First-principles data

compound, space group, case, theory, remark, result
clean 2×1-reconstructed diamond(001), -, "neutral N atom on C's site, 1.01 nm² cell", RPBE//r2SCAN+rVV10, "r2SCAN+rVV10 missed its lab check; a carrier lies partly on the slab's underside; a structure isn't fully relaxed; includes a rearrangement of the surface; its electronic state is in doubt; the reference's carrier lies at the surface, so it depends on that one's depth", energy of the atom in the third layer under a dimer row relative to the ninth layer -1.86 eV
amorphous InGaZnO_x (In/Ga/Zn molar ratio 2/1/3), -, "O atom (neighbours Zn at 1.90 Å (which has 4 O), Ga at 1.92 Å (4 O), Zn at 1.96 Å (4 O), In at 2.27 Å (6 O); 2.8 Å from the defect) at an O vacancy (charge +2; the missing O was bonded to 2 In and 1 Zn; nearest metals Zn at 2.4 Å, Zn at 2.6 Å, In at 2.7 Å, In at 3.0 Å and In at 3.1 Å)", LAK ΔSCF on r2SCAN geometries, "not checked against measurements; a learned potential made the glass; without the cell's charged background, about 0.2 eV higher per unit of positive charge", "O 1s chemical shift in binding energy, referenced to the average of all O sites in the defect-free film 0.73 eV"
monoclinic HfO2, P21/c, "Ca on Hf's site next to N on O's site, charge +1, spin 1, on the O site with 3 Hf at a mean 2.08 Å, about C1 symmetry, nucleus: Hf with 7 O at 2.06 to 2.30 Å and 1 N at 2.93 Å, 2.93 Å from the atom with the most spin", DFT-HSE06, the isotropic part lacks core polarization, ¹⁷⁷Hf principal hyperfine coupling constant (smallest in magnitude) 6.40 MHz; hafnium-177 hyperfine interaction tensor eigenvalue with the middle absolute value 6.53 MHz; largest-magnitude principal value of the ¹⁷⁷Hf hyperfine tensor 9.02 MHz
"bare, unpassivated (110) GaAs", -, "intact adsorbed CoCp(CO)2, coverage 0.74 per nm²", r2SCAN on r2SCAN+rVV10 geometries, -, change in the vacuum energy level from the adsorbate-free to the adsorbate-covered surface -1.04 eV
bilayer of GaSe-type GaInS2 (S-Ga-In-S from the bottom) on SnSe2 sliding from AbC AbbA to AbC BccB stacking, -, "sites lettered from the bottom, anions in capitals, strained to a common lattice", r2SCAN+rVV10, not checked against measurements; the shear stress is rough, peak interlayer shear stress (out of AbC AbbA stacking) 305 MPa
amorphous InGaZnO_x (In/Ga/Zn molar ratio 1/1/4), -, "In atom (with a share of the trapped electrons; neighbours O at 2.14, 2.22, 2.23 and 2.26 Å; nearest metal Zn at 2.63 Å; 4.28 Å from the defect) at interstitial H (charge -1; as a hydroxyl; nearest metals Zn at 2.3 Å, Zn at 2.7 Å, Zn at 2.7 Å, Ga at 2.8 Å and In at 2.8 Å)", r2SCAN ΔSCF, "not checked against measurements; a learned potential made the glass; metals trap two of the electrons, and in HSE06 such forms are almost never as stable as charge +1; includes a lasting rearrangement of the glass; without the cell's charged background, about 0.2 eV higher per unit of positive charge", "In 3d chemical shift in binding energy, referenced to the average of all In sites in the defect-free film -0.34 eV"
O_i near the a-Al2O3/a-InGa3Zn2O8 interface, -, "2.2 Å into the amorphous InGa3Zn2O8 from interface 1, bonded to 1 Al + 1 In + 1 Zn at charge +2, bonded to 2 Al + 1 Ga + 1 Zn at charge -2", HISS, one site in one model; includes a wider rearrangement of the stack; the defect moves or rebonds away from this site; not converged with the cell's size; its depth differs with its charge; the same calculation in HSE06 missed its lab check, U_eff = E(q+1) + E(q−1) − 2E(q) at q = 0 2.37 eV; U_eff = E(q+1) + E(q−1) − 2E(q) at q = -1 -2.30 eV
4H-silicon carbide, -, "O_C-S_C complex, 4H polytype, charge 0, C1 symmetry, local vibrational mode: the only one, an asymmetric Si-O-Si stretch", DFT-r2SCAN, the structure may be metastable in r2SCAN, change in harmonic vibrational frequency upon ¹⁸O labeling of the ¹⁶O atom of the defect -36.3 cm^-1